DFT results

TaTe2H (space group R3m), v_{Te}^{0} defect (site 1 of 2), 28-atom cell, from the pure elements by r2SCAN+rVV10 (remark: doubtful: it includes the strain energy of another functional's geometry) -> E_f 2.20 eV
intermetallic RuIrNi2Al4 (space group R-3m), Al_{Ir}^{0} defect, 32-atom cell, from the pure elements by PBEsol -> E_f 2.21 eV
Sc2HfIn3 (space group P4/mmm), neutral Sc vacancy, 24-atom cell, from the pure elements by r²SCAN -> E_f 1.24 eV
yttrium nickel germanide (YNiGe) (space group Pnma), B_{i}^{0} defect, 24-atom cell, from the pure elements by r²SCAN -> E_f 1.12 eV
intermetallic CaIn6Ga (space group P4/mmm), v_{In}^{0} defect (site 2 of 2), 32-atom cell, from the pure elements by PET-OMat-S (machine-learned potential) -> E_f 0.56 eV
zirconium titanium tin sulfide (ZrTi2SnS8) (space group P3m1), Sn_{S}^{0} defect (site 1 of 8), 36-atom cell, from the pure elements by MACE-MPA-0 (machine-learned potential) (remark: doubtful: it includes the strain energy of another functional's geometry) -> E_f 0.99 eV
calcium manganese rhodium phosphide (CaMnRhP2) (space group I-4m2), O_{i}^{0} defect, 25-atom cell, from the pure elements by BLYP (remark: doubtful: it includes the strain energy of another functional's geometry) -> E_f -1.16 eV
Y2CrMnO6 (space group P21/c), neutral Y vacancy, 40-atom cell, from the pure elements by PBEsol (remark: not the ground state) -> E_f 6.64 eV
Sr3Ag8Sn (space group Cm), neutral Ar interstitial, 36-atom cell, from the pure elements by PBEsol -> E_f 3.48 eV
intermetallic Fe6PdNi5 (space group Cmmm), v_{Fe}^{0} defect (next to 4 Fe, 6 Ni and 2 Pd), 36-atom cell, from the pure elements by PBEsol -> E_f 1.83 eV
intermetallic Pd8AuSn2 (space group Immm), v_{Pd}^{0} defect (next to 2 Au, 8 Pd and 2 Sn), 33-atom cell, from the pure elements by PBEsol -> E_f 1.18 eV
Y3AuAl3Si2 (space group P31m), neutral Si interstitial, 27-atom cell, from the pure elements by HSE06 (remark: doubtful: it includes the strain energy of another functional's geometry) -> E_f 3.09 eV